Calculated properties

HSE06 run on wurtzite AlN (space group P63mc), Sc on Al's site next to Y on Al's site, in its lowest form at each charge (remark: the pair may not be bound; not checked against measurements) finished: minimum principal component of the elastic dipole tensor, charge state +1, Fermi level at the valence band maximum (positive for expansion) = 22.9 eV, intermediate principal value of the elastic dipole tensor (positive = expansive) for charge state +1, Fermi level at the VBM = 25.2 eV, largest principal value of the elastic dipole tensor in charge state +1 with the Fermi level at the VBM (positive for lattice expansion) = 27.4 eV
rev-vdW-DF2 run on Q³ α-cristobalite SiO₂(101) surface (4.9 SiOH nm⁻²), band of the O-H stretch of hydrogen-bonded OH bonded to Si (the 2nd highest in wavenumber of 4 such; one mode per cell) at the reacting site before the step Si-O-H* + HfCl4 → Si-O-HfCl3* + HCl (earlier: SiCl4 binds at O-H and loses Cl as HCl, then H2O replaces the grafted group's Cl with OH, releasing HCl (three times)), simulation cell of 1.6 nm² (remark: not checked against measurements) finished: surface-normal component of the infrared intensity per cell = 90 km/mol
PBEsol on rescaled r2SCAN geometries run on Rh (space group Fm-3m), cleavage through a sheet of Ag on Rh sites in the (111) plane, Ag coverage 4.0 atoms nm⁻² or 1 per 4 primitive 1×1 cells, no net cell charge, cleavage through a 2.19 Å interlayer gap (remark: not checked against measurements; may be of another magnetic state) finished: Griffith work of fracture after relaxation (both fracture surfaces together) = 4.24 J/m^2
r2SCAN+rVV10//rev-vdW-DF2 run on the reaction Zn(Me-amd)(C2H5)* → Zn(Me-amd)* + C2H5* on Ni(111), Me-amd: N,N'-dimethylacetamidinate (remark: this method puts whole depositions too far uphill) finished: reaction energy at infinite separation of the adsorbed species = 0.13 eV
r²SCAN run on GaAlAs₂ (P-4m2) with a substitutional Se concentration of 3.4×10²⁰/cm³ (1.56% of As lattice sites), atomically ordered alloy, neutral dopants on a regular lattice, r2SCAN cell of the dopant-free crystal, SOC off (remark: the same calculation in HSE06 missed its lab check; the sampled k-points may miss some valleys) finished: height of the Fermi level above the valence band top = 1.787 eV, energy upshift ΔE of the fundamental absorption edge = 0.294 eV, electron Drude effective mass = 0.278 m_0, unscreened plasma energy ħω_p = 1.30 eV
r2SCAN-D4/SMD//B3LYP-D4 with no outer waters and a literature proton hydration energy run on [Co(C₆H₆O₇)(H₂O)₃]⁺(aq) = [Co(C₆H₅O₇)(H₂O)₃](aq) + H⁺(aq), ligand, in any protonation state: citrate (remark: the same calculation in ωB97M-V/SMD missed its lab check; the method's mean absolute error on like measurements is 4.0 log units; a species may have a lower form) finished: acid dissociation constant (pKa) at 25 °C = -4.5
RPBE run on oxygen vacancy near the a-La₂O₃/a-SiO₂ interface, 1.2 Å into the amorphous SiO2 from interface 1, total charge 0, reaction: Si-Si + H2O → Si-OH + H-Si (remark: one path at one site in one model; a route with other bond changes is lower; not checked against measurements) finished: activation energy for the reverse reaction, Ea,r = 2.67 eV
HSE06 run on alpha-Al₂O₃ (space group R-3c), Pt substitutional on Al (Pt(Al)), atoms exchanged with reservoirs of the pure elements (remark: an unsure finite-size correction; a hybrid suits this metal reservoir poorly; not checked against measurements) finished: E_f(q = -5, EF = E_VBM) = 41.07 eV